* bare (111)-oriented silver surface, ordered monolayer of the thiol C6H6S (R-SH → RS* + ½ H2, R = phenyl), molecular coverage 3.47 nm⁻², 1 per periodic cell: rev-vdW-DF2 (remark: without the metal adatoms that real thiolates bind) number of adsorbate–surface bonds averaged over the molecules 2 per molecule, average length of the bonds between the molecule's sulfur and surface silver 2.51 Å